Formula, Symmetry, System, Functional, Result
Ba8Sr2Ca, P-1, "neutral Sr vacancy, 33-atom cell", HSE06, density of states within about 0.4 eV of the Fermi level 1.315 states/eV per atom
Eu2Zn4SiGe3, Amm2, -, PBEsol+D3(BJ)+U, density of states within about 0.4 eV of the Fermi level 0.311 states/eV per atom; spin polarisation near the Fermi level 11.12 %; largest spin moment on one atom 6.729 μB
AlBa2, I4/mmm, "Pb-on-Al substitution (Pb_Al), 1-in-9 replacement", r2SCAN+SOC, density of states within about 0.4 eV of the Fermi level 0.835 states/eV per atom
Ag2AsS3, Cm, -, mBEEF, density of states within about 0.4 eV of the Fermi level 0.363 states/eV per atom